Computed values

## NaSbF4 (P21/c)
r2SCAN and r2SCAN+rVV10 results
electronic contribution to the dielectric constant: 2.46
ionic dielectric constant: 4.28
refractive index: 1.57
refractive index anisotropy (Δn): 0.087
normal-incidence reflectivity from ε_∞: 0.049
clamped-ion polarisability: 6.88 Å³ per formula unit